First-principles data

According to HSE, a randomly mixed alloy of CuIn0.375B0.625Se2 (space group I-42d) has a calculated band gap of 1.79 eV. According to r²SCAN, hexagonal ErRhSn(10-10) surface (space group P-62m) (top layer a half layer of ErRhSn, then Sn) has a work function of 3.87 eV. According to r2SCAN+U, a random alloy of V0.25Mn0.75O2 (space group Pnma) has a mean sizes of spin moments in atomic spheres (Mn) of 2.69 μB, a mean sizes of spin moments in atomic spheres (V) of 0.80 μB and a mean sizes of spin moments in atomic spheres (O) of 0.05 μB. According to r²SCAN, the (103) surface of Na3Ca2BiO6 (space group Fddd) (ending in O over Na3Ca2BiO4) has a filled surface states above valence top of 0.67 eV, an empty surface states below conduction bottom of 0.17 eV and a tensile surface stress averaged over directions of 1.3 N/m.